DFT results

Cu8Si (No. 139); PET-OMat-S (machine-learned potential); bulk modulus 144 GPa
Sc4GaC2Sb (No. 187), (11-20)-oriented surface, 5.0 Å film; GGA-PBEsol; surface energy 1.63 J/m²